Computed values

scandium bromide, Se dopant on a Br site (Se$_{\mathrm{Br}}$) in a sheet, 4.17% Se-doped / r2SCAN+D3(BJ)-ATM / M$_{tot}$ per cell: 1 μB / maximum local spin moment: 0.643 μB
FeNi$_2$InC in P4/mmm, neutral In-site vacancy (V$_{\mathrm{In}}$), periodic cell with 30 atoms / DFT-r2SCAN (remark: not the ground state; doubtful: two programs disagree under PBEsol) / M$_{tot}$ per cell: 10.23 μB / maximum local spin moment: 2.361 μB
CdMnBr$_4$ in R$\bar{3}$m, Au dopant on a Mn site (Au$_{\mathrm{Mn}}$), 1 out of 4 / r2SCAN+rVV10 / M$_{tot}$ per cell: 16 μB / maximum local spin moment: 4.524 μB
H$_2$CuFe$_2$As$_2$O$_{10}$ in P$\bar{1}$, Sn dopant on an As site (Sn$_{\mathrm{As}}$), 1 out of 4 / DFT-PBEsol (remark: not the ground state; doubtful: the cell isn't fully relaxed) / M$_{tot}$ per cell: 17 μB / maximum local spin moment: 3.796 μB
pseudo-hollandite TlCr$_5$Se$_8$, neutral Se on the Cr site (Se$_{\mathrm{Cr}}$) (site 1 of 3), periodic cell with 28 atoms / r2SCAN+rVV10 / M$_{tot}$ per cell: 28 μB / maximum local spin moment: 3.137 μB
Sc$_7$NiI$_{12}$ in R$\bar{3}$, neutral I-site vacancy (V$_{\mathrm{I}}$) (site 1 of 2), periodic cell with 40 atoms / r2SCAN+rVV10 / M$_{tot}$ per cell: 3 μB / maximum local spin moment: 0.697 μB
Ba3NiO4 in R-3c, Na substituting for Ni, 1 in 4 / DFT-PBEsol / M$_{tot}$ per cell: 7 μB / maximum local spin moment: 1.365 μB
Pd$_2$In$_3$ in P$\bar{3}$m1, Mn dopant on a Pd site (Mn$_{\mathrm{Pd}}$), 1 out of 12 / DFT-PBEsol / M$_{tot}$ per cell: 3.114 μB / maximum local spin moment: 3.207 μB
ScAl3N4 in Amm2, C substituting for N (next to 4 Al), 1 in 32 / GAM / M$_{tot}$ per cell: 1 μB / maximum local spin moment: 0.339 μB
Zr$_2$TiAl in Fm$\bar{3}$m, Ta dopant on a Zr site (Ta$_{\mathrm{Zr}}$), 1 out of 16 / DFT (LDA) (remark: doubtful) / M$_{tot}$ per cell: 8.235 μB
ordered Ga$_{0.875}$Al$_{0.125}$P in Pm, neutral Ga-site vacancy (V$_{\mathrm{Ga}}$) (site 3 of 5), periodic cell with 32 atoms / PBEsol+D3(BJ) (remark: doubtful: the moment doesn't fit the electron count, so bands are partly filled on this k-mesh) / M$_{tot}$ per cell: 1.581 μB / maximum local spin moment: 0.178 μB
Ta2VO6 in P-31m, neutral O vacancy, 27-atom cell / DFT-r2SCAN / M$_{tot}$ per cell: 9 μB / maximum local spin moment: 2.625 μB